DFT results

LaCdInGaAl4 (No. 99) by HSE06 (remark: doubtful: it includes the strain energy of another functional's geometry) => energy of mixing from LaCdGa2Al4 and LaCdIn2Al4 in the P4/mmm structure 2.833 meV/atom